Simulation summary

## Ta3NbO10 (space group No. 6), under biaxial strain of -1.2% in the (001) plane
GGA-PBE results
mean electron effective mass: 0.58 m_e

## TaCo6Ge6 (space group No. 191)
GGA-PBE results
density of states within about 0.4 eV of the Fermi level: 0.768 states/eV per atom